| crystal | space group | case | functional | remark | result |
|---|---|---|---|---|---|
| WPd12In3 | No. 123 | v_{Pd}[0] (site 2 of 5), supercell of 32 atoms | PBEsol | - | density of states N(E) averaged over approximately E_F ± 0.4 eV 0.512 states/eV per atom |
| Mo3VSeTe7 | No. 156 | I_{Te} (site 6 of 7), 1 of 21 replaced | r²SCAN | doubtful: it includes the strain energy of another functional's geometry | substitution energy 0.03 eV |
| CoAl2S4 | No. 141 | Hg_{Al}, 1 of 8 replaced | PBEsol | not the ground state | substitution energy 3.33 eV |
| Cu2AlFeS4 | I-4 | - | PBEsol | - | density of states N(E) averaged over approximately E_F ± 0.4 eV 0.478 states/eV per atom; spin polarization near the Fermi level -18.09 %; largest atomic spin magnetic moment 3.136 Bohr magnetons |
| Pd3AuP8 | No. 148 | Au_{Pd}[0], supercell of 24 atoms | r²SCAN | - | average outward relaxation of the first-neighbor shell around the defect 0.052 Å; displacement d_max of the most displaced host atom 0.053 Å |
| Ta3Mo2Cr3N4 | No. 99 | - | PBEsol | - | density of states N(E) averaged over approximately E_F ± 0.4 eV 0.377 states/eV per atom; spin polarization near the Fermi level 11.19 %; largest atomic spin magnetic moment 1.792 Bohr magnetons |
| CuGeSiP3 | - | thin film exposing the (010) face, film thickness ~8 Å, plane indexed on the ordered lattice, As replacing the outermost P atoms | r²SCAN | doubtful: the gap is so narrow that the bands may be crossed or inverted | theoretical direct gap E_g,dir 0.198 eV |
| Zr5Te4 | No. 87 | vanadium dopant on a Zr site (12-fold site), 1 of 15 replaced | r2SCAN+D3(BJ)-ATM+SOC | doubtful: it includes the strain energy of another functional's geometry | substitution energy 1.16 eV |
| Cu3AuAg2Zn8 | No. 6 | - | WC | - | density of states N(E) averaged over approximately E_F ± 0.4 eV 0.238 states/eV per atom |
| NaGeSb | No. 186 | - | PET-OMat-S (machine-learned potential) | - | stiffness matrix element C44 9.56 GPa; isotropic Poisson ratio (VRH) 0.269; polycrystalline longitudinal sound velocity 3.372 km/s; transverse elastic wave velocity in the polycrystal 1.895 km/s; θ_D^el 205.3 K |
| Fe2AlB2(100) surface | No. 127 | 8.3 Å thick layer | HSE06 | doubtful | WF 4.73 eV |
| VPtB | Cmcm | (001) surface, 5.8 Å film | PBEsol | - | density of states N(E) averaged over approximately E_F ± 0.2 eV 0.834 states/eV per atom |
| Bi3S4 | No. 12 | - | r2SCAN+D3(BJ) | - | mass per unit volume 6.892 g/cm³; average nearest-neighbor distance 2.762 Å; mean S–neighbor distance (3 nearest neighbors) 2.793 Å |
| MgZrPdCu(110) surface | No. 216 | 6.8 Å thick layer | LDA | doubtful | density of states N(E) averaged over approximately E_F ± 0.2 eV 0.659 states/eV per atom |
| Ni2Cu3Al4In | No. 8 | - | MACE-MPA-0 (machine-learned potential) | - | bulk modulus 118 GPa |
| Mn2CuAs2O8 | No. 2 | - | r2SCAN+rVV10 | doubtful: it includes the strain energy of another functional's geometry | formation energy from the elements -1.55 eV/atom |